Simulation summary

At the r²SCAN level, BaSr5GaBiO2 (P4/mmm, no. 123) (remark: doubtful: the cell and its end members may not have kept one structure) shows an E_mix (ref. Ba6GaBiO2 and Sr6GaBiO2, both P4/mmm) of 16.36 meV/atom. According to r²SCAN, Ba3Sr3GaBiO2 (P-4m2, no. 115) (remark: doubtful: the cell and its end members may not have kept one structure) has an E_mix (ref. Ba6GaBiO2 and Sr6GaBiO2, both P4/mmm) of 20.74 meV/atom.